Q: What does r2SCAN+U give for the (010) surface of BaMoOF4 (Pbcm) (ending in 3 F over Ba)?
A: The outward relaxation of surface F atoms relative to the slab center is -0.04 Å.

Task: estimate the r2SCAN result for the (10-11) surface of Sr3GaN3 (P63/m) (ending in Sr over N).
Answer: outward relaxation of surface Sr atoms relative to the slab center -0.18 Å

Task: estimate the r2SCAN result for the (100) surface of FeN2 (Pnnm) (ending in N over Fe).
Answer: outward relaxation of surface N atoms relative to the slab center 1.93 Å

Task: estimate the r2SCAN result for the (001) surface plane of tetragonal FeSb2O6 (P42/mnm) (terminated by half a plane of FeO2, with SbO2 beneath).
Answer: outward relaxation of surface Fe atoms relative to the slab center -0.35 Å and outward relaxation of surface O atoms relative to the slab center -0.16 Å

Q: What does r2SCAN give for the (11-20) surface plane of painite (CaAl9ZrO15(BO3)) (terminated by half a plane of Ca2Zr2B2, with O beneath)?
A: The outward relaxation of surface Ca atoms relative to the slab center is -0.11 Å, the outward relaxation of surface Zr atoms relative to the slab center is -0.37 Å and the outward relaxation of surface B atoms relative to the slab center is 0.02 Å.

Q: What does r2SCAN give for the (001) surface of MoPt2 (Immm) (ending in Pt over Mo)?
A: The outward relaxation of surface Pt atoms relative to the slab center is -0.07 Å.

Q: What does r2SCAN+rVV10 give for the (110) surface plane of cubic YbPo (Fm-3m) (terminated by half a plane of YbPo, with YbPo beneath)?
A: The outward relaxation of surface Yb atoms relative to the slab center is -0.31 Å and the outward relaxation of surface Po atoms relative to the slab center is 0.12 Å.

Task: estimate the r2SCAN result for the (021) surface plane of orthorhombic intermetallic EuAuIn2 (Cmcm) (Eu-terminated, with In beneath).
Answer: outward relaxation of surface Eu atoms relative to the slab center -0.09 Å

Q: What does r2SCAN give for the (010) surface plane of triclinic Zr3(AsO4)4(O2)2 (P-1) (O-terminated, with O and O beneath)?
A: The outward relaxation of surface O atoms relative to the slab center is -0.02 Å.

Q: What does r2SCAN+rVV10 give for the (010) surface plane of triclinic C2H4CuN8O2 (P-1) (NH-terminated, with N beneath)?
A: The outward relaxation of surface H atoms relative to the slab center is 0.04 Å and the outward relaxation of surface N atoms relative to the slab center is -0.15 Å.

Q: What does r2SCAN+rVV10 give for the (010) surface plane of orthorhombic Y2Se2S (Immm) (Y2Se2S-terminated, with Y2Se2S beneath)?
A: The outward relaxation of surface Y atoms relative to the slab center is -0.15 Å, the outward relaxation of surface Se atoms relative to the slab center is 0.05 Å and the outward relaxation of surface S atoms relative to the slab center is 0.30 Å.

Task: estimate the r2SCAN result for the (100) surface plane of D03 TaW3 (terminated by half a plane of TaW, with 2 W beneath).
Answer: outward relaxation of surface Ta atoms relative to the slab center -0.22 Å and outward relaxation of surface W atoms relative to the slab center -0.30 Å